{"formula": "In₃GaP₂Sb₂", "sg": "Fmm2, no. 42", "xc": "r2SCAN+D3(BJ)", "remark": "doubtful: it includes the strain energy of another functional's geometry", "mixing energy relative to Ga₂PSb and In₂PSb in the P-4m2 structure [meV/atom]": 7.586}